Calculated properties

compound & space group & case & functional & remark & result \\
\hline
precursor complex in the gas-phase ligand metathesis of TaCl$_{5}$ with AlH(CH$_{3}$)$_{2}$ giving TaHCl$_{4}$ and Al(CH$_{3}$)$_{2}$Cl & - & S = 0 & PW6B95-D3(BJ)//ωB97X-D3(BJ) & not checked against measurements & enthalpy relative to the separated reactants at 298 K -81.3 kJ mol⁻¹ \\
MoP & P-6m2 & free-standing 0.48 nm thick (0001) film, 3 atomic layers, both faces P-terminated, 300 K, current along [11-20] & RPBE on rescaled r2SCAN geometries & not checked against measurements; a lower magnetic state may have been missed & ballistic electrical conductance per unit transverse length 7.81 G₀/nm; Sharvin conductance per unit area 1.26 ×10¹⁵ S/m²; (G$_{bal}$/A)/(G$_{bal}$/A)_bulk 2.09; conductivity relative to bulk at the same constant relaxation time 1.23 \\
free pair of neutral aluminum and hafnium atoms & - & lowest of the calculated electronic states & scalar-relativistic r2SCAN & - & E$_{HOMO}$ at R = 0.25 Å -4.77 eV; E$_{HOMO}$ at R = 0.3 Å -4.33 eV; E$_{HOMO}$ at R = 0.35 Å -4.47 eV; E$_{HOMO}$ at R = 0.4 Å -4.61 eV; E$_{HOMO}$ at R = 0.45 Å -4.61 eV; E$_{HOMO}$ at R = 0.5 Å -4.36 eV \\
SiH$_{2}$SiH$_{2}$(ads) on TiSi(210) (Si-term., b < c < a) & - & - & rev-vdW-DF2 & - & adsorbate net charge from Bader charge analysis -0.61 e; work function change upon adsorption at one adsorbate per 0.97 nm² -0.24 eV; highest harmonic vibrational frequency of the adsorbate 2118 1/cm \\
B in place of one Al atom in the top plane of the Al(111) surface & - & B relaxes off the site & r2SCAN+rVV10 on rescaled rev-vdW-DF2 geometries & the same calculation in rev-vdW-DF2 missed its lab check on pure metals & E$_{form}$(B_Al) with respect to BH$_{3}$(g) − 3/2 H$_{2}$(g) and solid Al 0.80 eV; impurity segregation energy, E(this site) − E(same site type 4.7 Å deep) -0.24 eV \\
amorphous phase of In-Ga-Zn-O with 1:4:1 cation stoichiometry & - & Ga atom (neighbours O at 1.80, 1.87, 1.88 and 2.01 Å; nearest metal Ga at 3.13 Å; 3.59 Å from the defect) at an O vacancy (charge +1; the missing O was bonded to 3 Ga; nearest metals Ga at 1.8 Å, Ga at 2.0 Å, Ga at 2.2 Å, Zn at 2.9 Å and Ga at 2.9 Å) & LAK on r2SCAN geometries & not checked against measurements; a learned potential made the glass; it may ionize in a larger cell; the isotropic part lacks core polarization; this form is never the stable one in HSE06 & A$_{iso}$(⁶⁹Ga) 102 MHz; ⁶⁹Ga principal HFCC (smallest in magnitude) 100 MHz; ⁶⁹Ga hyperfine principal value (intermediate in magnitude) 100 MHz; ⁶⁹Ga hyperfine coupling A$_{zz}$ (largest-magnitude principal value) 106 MHz \\
an isolated pair of neutral S and Os atoms & - & lowest electronic state found, the interaction energy over the bare nuclei's repulsion & scalar-relativistic r2SCAN & not checked against measurements; lacks spin-orbit coupling, which matters here & screening function φ(1 Å) 0.00707; screening function φ(1.1 Å) 0.00478; screening function φ(1.2 Å) 0.00312; screening function φ(1.3 Å) 0.00195; screening function φ(1.4 Å) 0.00112; screening function φ(1.5 Å) 0.000541 \\
the gas-phase dissociative electron attachment e⁻ + GeH2(vinyl) → GeH2 + C2H3⁻ & - & - & B2GP-PLYP-D3(BJ)//ωB97X-D3(BJ) & not checked against measurements & reaction threshold energy from thermochemistry at 0 K 2.01 eV \\
the reaction NH2* → NH* + H* on Si-terminated Mo3Si(110) & - & - & RPBE//rev-vdW-DF2 & not checked against measurements & Δ$_{r}$E for separately adsorbed species 0.57 eV \\
amorphous ternary oxide containing gallium and zinc in a mole ratio of 5 to 1 & - & O atom (bonded to 3 Ga; 3.63 Å from the defect) at an O vacancy (charge 0; the missing O was bonded to 3 Ga; nearest metals Ga at 1.5 Å, Ga at 1.9 Å, Ga at 2.5 Å, Ga at 3.1 Å and Ga at 3.5 Å) & DFT (r2SCAN) & such values missed their lab check; a learned potential made the glass & NQCC C_Q for ¹⁷O 5.20 MHz; quadrupolar asymmetry parameter η$_{Q}$ 0.39 \\
amorphous InGaZnO$_{4}$ generated with a cooling rate of 270 K/ps & - & O atom (bonded to 1 In and 3 Ga at 1.92 to 2.54 Å), pristine, quenched model 4 & HSE06 on r2SCAN geometries & such values missed their lab check; a learned potential made the glass & NQCC C_Q for ¹⁷O 2.45 MHz \\
gaseous RhF6 & - & at 10 Pa with 100 Pa N$_{2}$ as the bath gas & unimolecular rate theory on PBE0-D3(BJ) & the same calculation in ωB97M-V missed its lab check on main-group rates; faster routes may be missing & decadic logarithm of the maximum total rate coefficient for single-step unimolecular decomposition in s⁻¹ at 100 °C -8.8; decadic logarithm of the maximum total rate coefficient for single-step unimolecular decomposition in s⁻¹ at 200 °C -3.8; decadic logarithm of the maximum total rate coefficient for single-step unimolecular decomposition in s⁻¹ at 300 °C -0.8; decadic logarithm of the maximum total rate coefficient for single-step unimolecular decomposition in s⁻¹ at 400 °C 1.2; T(k$_{tot}$,upper = 0.01 s⁻¹) for one-step unimolecular decomposition 255 °C \\